First-principles data

1. LiInGa2 (space group P4/mmm), spin-orbit: if heavy: r2SCAN with the coupling to phonons linear specific heat coefficient γel (r2SCAN, incl. any SOC correction) 5.73 mJ/(mol K²)
2. cubic LaB12 (space group Fm-3m), spin-orbit: if heavy: r2SCAN with the coupling to phonons linear specific heat coefficient γel (r2SCAN, incl. any SOC correction) 4.72 mJ/(mol K²)
3. monoclinic V2PdS6 (space group C2/m), spin-orbit: if heavy: r2SCAN with the coupling to phonons linear specific heat coefficient γel (r2SCAN, incl. any SOC correction) 3.71 mJ/(mol K²)
4. rhombohedral ScMgS2 (space group R-3m), spin-orbit: if heavy: r2SCAN with the coupling to phonons linear specific heat coefficient γel (r2SCAN, incl. any SOC correction) 5.44 mJ/(mol K²)
5. monoclinic VTi3N3 (space group Cm), spin-orbit: if heavy: r2SCAN with the coupling to phonons linear specific heat coefficient γel (r2SCAN, incl. any SOC correction) 10.29 mJ/(mol K²)
6. cubic Ga6Pt7Mg4 (space group Im-3m): Eliashberg theory (on r2SCAN's linear response, with PBEsol's spin-orbit correction) linear specific heat coefficient γel (r2SCAN, incl. any SOC correction) 18.82 mJ/(mol K²), r2SCAN superconducting critical temperature from the anisotropic Eliashberg equations with any spin–orbit coupling (SOC) correction applied 0.2 K, electron-phonon coupling constant λ 0.39, r2SCAN-based isotropic Migdal–Eliashberg critical temperature corrected for spin-orbit interaction where applicable 0.2 K, clean-limit λL (r2SCAN, SOC-corrected where applicable) 52 nm, ξ0 (clean limit, r2SCAN + any SOC correction) 3410 nm
7. hexagonal MoInSe2 (space group P63/mmc), spin-orbit: if heavy: r2SCAN with the coupling to phonons linear specific heat coefficient γel (r2SCAN, incl. any SOC correction) 8.54 mJ/(mol K²)
8. Ti3NbN4 (space group Pm-3m): r2SCAN with the coupling to phonons linear specific heat coefficient γel (r2SCAN, incl. any SOC correction) 17.87 mJ/(mol K²)